Q: What does r²SCAN give for tetragonal Pb2ZnBeAs4 (No. 82)?
A: The density of states within about 0.4 eV of the Fermi level is 0.072 states/eV per atom and the highest zone-centre vibration of the computed cell is 495.6 cm⁻¹.

Q: What does r2SCAN+rVV10 give for Hf3C2 (R-3m)?
A: The formation energy is -1.0 eV/atom.

Task: estimate the r2SCAN+D4 result for monoclinic Cs5H3F2 (No. 12) (ε_biax = +1.2% in the (001) plane).
Answer: energy relative to the unstrained cell 0.758 meV/atom and mean in-plane stress, positive in tension 0.339 GPa

Q: What does PET-MAD-S 1.6 (machine-learned potential) give for hexagonal TiNa2F6 (No. 189)?
A: The shear modulus (Hill average) is 31.79 GPa, the Young's modulus (Hill average) is 82.95 GPa, the elastic constant C11 is 127.9 GPa, the elastic constant C12 is 66.97 GPa, the elastic constant C13 is 34.67 GPa and the elastic constant C33 is 115.7 GPa.

Task: estimate the vdW-DF2 result for tetragonal CsHSe (No. 107).
Answer: volume 36 Å³/atom

Task: estimate the mBEEF result for Cu2ZnSnS4 (I-42m) (remark: doubtful: it includes the strain energy of another functional's geometry).
Answer: energy relative to the I-4 structure 3.13 meV/atom

Q: What does r²SCAN give for tetragonal In2VF4 (No. 139)?
A: The volume is 17 Å³/atom.

Task: estimate the r2SCAN+SOC result for rhombohedral FeF3 (remark: not the ground state).
Answer: magnetic moment 1.2 μB/atom

Q: What does EAM (force field) give for cubic AlCu2Ti (No. 225) (ε_biax = -1.6% in the (001) plane) (remark: without LO-TO splitting)?
A: The highest zone-center phonon is 251 cm-1.

Q: What does PET-OMat-S (machine-learned potential) give for monoclinic PtTaGe (No. 11)?
A: The bulk modulus is 167 GPa.

Q: What does PBEsol give for trigonal In4NP2Bi (No. 156) (remark: doubtful)?
A: The density of states within about 0.2 eV of the Fermi level is 0.204 states/eV per atom.

Q: What does r2SCAN+D3(BJ) give for orthorhombic W3MoTa6 (No. 38)?
A: The density of states within about 0.2 eV of the Fermi level is 0.794 states/eV per atom.